Formula	Symmetry	Theory	Result
monoclinic Pb2Te3	C2/c	M06-SX	calculated band gap 0.83 eV
tetragonal Cu2Al3	I4/mmm	MACE-MPA-0 (machine-learned potential)	C11 131.7 GPa; C12 91.23 GPa; C13 83.16 GPa; C33 118.9 GPa; C44 -10.45 GPa